Simulation summary

According to PBEsol, PdIrGe (space group P63/mmc) (at 16 GPa) has a density of states within about 0.2 eV of the Fermi level of 0.485 states/eV per atom.

According to SCAN, NiW3 (space group Pm-3m, No. 221) has a density of states within about 0.2 eV of the Fermi level of 0.716 states/eV per atom and a mean Fermi velocity of 5.521 10⁵ m/s.

According to r2SCAN, GeSiW (space group Cmcm, No. 63) (+1% isotropic strain within the (010) plane) (remark: doubtful) has a density of states within about 0.2 eV of the Fermi level of 0.107 states/eV per atom.

At the PBE+D3(BJ) level, WS3 (space group Pm-3m) shows a density of states within about 0.2 eV of the Fermi level of 0.631 states/eV per atom, a mean Fermi velocity of 5.262 10⁵ m/s and an energy relative to the P4/nmm structure of 46.95 meV/atom.

At the PBE level, B2 CuPd (remark: doubtful) shows a density of states within about 0.2 eV of the Fermi level of 0.680 states/eV per atom.

According to rSCAN, a 2D sheet of PTe2TiZr (uniaxial strain of +4.8% in the sheet plane, transverse to the shortest primitive vector, no Poisson relaxation) has a density of states within about 0.2 eV of the Fermi level of 0.384 states/eV per atom.

According to LDA, CoNi3GeSi3 (space group Pm) (at 3 GPa) has a density of states within about 0.2 eV of the Fermi level of 0.275 states/eV per atom.

According to PBEsol, ClPZn2 (space group P-6m2, No. 187) has a density of states within about 0.2 eV of the Fermi level of 0.147 states/eV per atom.

At the LDA level, rocksalt GaP shows a density of states within about 0.2 eV of the Fermi level of 0.559 states/eV per atom and a mean Fermi velocity of 8.277 10⁵ m/s.

According to LDA (VWN), Mo2N4WZr (space group P2/m, No. 10) (+2% isotropic strain within the (010) plane) has a density of states within about 0.2 eV of the Fermi level of 0.469 states/eV per atom.

According to LDA, Pt2Ni2GeSi3 (space group Pm) (+1% biaxial strain in the (010) plane) has a density of states within about 0.2 eV of the Fermi level of 0.355 states/eV per atom.

At the vdW-DF-cx level, Zr2SiGe (space group Immm) (on the lattice of Ti2SiGe) shows a density of states within about 0.2 eV of the Fermi level of 0.405 states/eV per atom and a mean Fermi velocity of 5.646 10⁵ m/s.

At the PBE level, Ni3Cd3Te4 (space group Pm) (-0.8% biaxial strain in the (010) plane) shows a density of states within about 0.2 eV of the Fermi level of 0.493 states/eV per atom.

At the LDA level, InLi2Rh (space group F-43m, No. 216) shows a density of states within about 0.2 eV of the Fermi level of 0.354 states/eV per atom and a mean Fermi velocity of 7.566 10⁵ m/s.

At the PBE level, AgTi (space group P4/nmm, No. 129) shows a density of states within about 0.2 eV of the Fermi level of 0.561 states/eV per atom and a mean Fermi velocity of 4.143 10⁵ m/s.

According to PBE, MgOs2ScY4 (space group R-3m, No. 166) (under 3 GPa) has a density of states within about 0.2 eV of the Fermi level of 0.810 states/eV per atom.

At the revPBE level, B2CoFe2Ni (space group Fmm2, No. 42) (+2.25% isotropic strain within the (001) plane) shows a density of states within about 0.2 eV of the Fermi level of 0.934 states/eV per atom, a spin polarisation near the Fermi level of -41.63 % and a largest spin moment on one atom of 1.878 μB.

At the PBEsol level, CaCuO4Pb (space group I4mm, No. 107) shows a density of states within about 0.2 eV of the Fermi level of 0.289 states/eV per atom.

At the r2SCAN level, AuLiSb (space group P4/nmm, No. 129) (-2% isotropic strain within the (100) plane) shows a density of states within about 0.2 eV of the Fermi level of 0.464 states/eV per atom, an energy relative to the unstrained cell of 4.649 meV/atom and a mean in-plane stress, positive in tension of -1.598 GPa.

According to r2SCAN, B2 HfIr (space group Pm-3m, No. 221) (remark: doubtful) has a density of states within about 0.2 eV of the Fermi level of 0.935 states/eV per atom and a mean Fermi velocity of 5.346 10⁵ m/s.

According to PBE, Al2Cu3Rh3 (space group R-3m, No. 166) (under 4 GPa) has a density of states within about 0.2 eV of the Fermi level of 0.733 states/eV per atom.

According to LDA, Mo3N2Ti (space group Imm2, No. 44) (+1% isotropic strain within the (001) plane) has a density of states within about 0.2 eV of the Fermi level of 0.379 states/eV per atom, an energy relative to the unstrained cell of 4.587 meV/atom and a mean in-plane stress, positive in tension of 6.247 GPa.

At the PBEsol level, L11 CuPt (remark: doubtful) shows a density of states within about 0.2 eV of the Fermi level of 0.424 states/eV per atom.

At the PBE level, a sheet of MoReS4 (+0.8% biaxial strain in its plane) shows a density of states within about 0.2 eV of the Fermi level of 0.578 states/eV per atom, an energy relative to the unstrained cell of 1.186 meV/atom and a mean in-plane stress, positive in tension of 0.667 N/m.